Calculated properties

LDA predicts that Sn$_{2}$SiGe$_{3}$ [Imm2] ((001) biaxial strain, ε = +1%) has a DOS within ~0.2 eV of E$_{F}$ of 0.033 states/eV per atom, an energy relative to the unstrained structure of 1.747 meV atom⁻¹ and an average in-plane stress (tensile positive) of 1.101 GPa.
LDA predicts that TiNiSi$_{2}$ [P4/mmm] ([001] axis strained uniaxially by +0.8%) has a DOS within ~0.2 eV of E$_{F}$ of 0.472 states/eV per atom, a mean Fermi speed of 4.311 10⁵ m/s, an energy relative to the unstrained structure of 0.535 meV atom⁻¹ and a tension-positive uniaxial stress of 1.671 GPa.
LDA gives Pt2PdNiSi4 [Pm] (-1.5% biaxial strain in the (010) plane, other dimensions held) a DOS within ~0.2 eV of E$_{F}$ of 0.246 states/eV per atom, an energy relative to the unstrained structure of 8.683 meV atom⁻¹ and an average in-plane stress (tensile positive) of -6.995 GPa.
TPSS predicts that MgPtAgGa [F-43m] (at 8 GPa) has a DOS within ~0.2 eV of E$_{F}$ of 0.298 states/eV per atom and a mean Fermi speed of 10.81 10⁵ m/s.
r²SCAN+D3(BJ) predicts that Hg2AsI [R3m] (+1.6% biaxial strain in the (0001) plane) has a DOS within ~0.2 eV of E$_{F}$ of 0.059 states/eV per atom.
PBEsol+SOC gives TiTa [Cmmm] ([100] axis strained uniaxially by -1.2%) a DOS within ~0.2 eV of E$_{F}$ of 1.744 states/eV per atom and a mean Fermi speed of 3.366 10⁵ m/s.
GGA-PBEsol predicts that ZrTa$_{3}$Si$_{4}$ [Pmm2] has a DOS within ~0.2 eV of E$_{F}$ of 0.449 states/eV per atom.
r²SCAN gives Zr$_{2}$AgC [P6$_{3}$/mmc] a DOS within ~0.2 eV of E$_{F}$ of 0.804 states/eV per atom.
LDA (VWN) predicts that Ti2SSe3 [P3m1] (remark: doubtful) has a DOS within ~0.2 eV of E$_{F}$ of 0.332 states/eV per atom.
GGA-PBEsol gives SrRuO$_{3}$ [Imma] a DOS within ~0.2 eV of E$_{F}$ of 1.060 states/eV per atom and a largest local spin magnetic moment μ$_{spin}$ of 0.000 μ_B. As measured, SrRuO3 (perovskite, Pnma) has an ordered moment of 1.4 μB (for Ru, neutron diffraction).
revPBE predicts that IrAl$_{3}$ [Pm$\bar{3}$m] has a DOS within ~0.2 eV of E$_{F}$ of 0.268 states/eV per atom.
GGA-PBE predicts that MnAu$_{2}$ [I4/mmm] (P = 5 GPa) has a DOS within ~0.2 eV of E$_{F}$ of 0.314 states/eV per atom, a mean Fermi speed of 8.049 10⁵ m/s, a degree of spin polarisation around E$_{F}$ of -2.23 %, a largest local spin magnetic moment μ$_{spin}$ of 3.831 μ_B, a direction-averaged Drude plasma frequency of 6.457 eV and a Drude plasma frequency for light polarized in the basal plane of 6.560 eV. When MnAu2 (CaC2 type, I4/mmm) at ambient pressure is measured, the ordered moment is 3 μB (for Mn).
LDA gives Ca2CuSbO4 [No. 123] a DOS within ~0.2 eV of E$_{F}$ of 0.214 states/eV per atom.
GGA-PBEsol gives MgY$_{2}$Ge$_{2}$ [P4/mbm] a DOS within ~0.2 eV of E$_{F}$ of 0.289 states/eV per atom.
GGA-PBEsol predicts that an ultrathin sheet of PtTe has a DOS within ~0.2 eV of E$_{F}$ of 0.576 states/eV per atom.
LDA gives CdPb$_{2}$CuO$_{4}$ [P4mm] (P = 1 GPa) (remark: doubtful) a DOS within ~0.2 eV of E$_{F}$ of 0.204 states/eV per atom.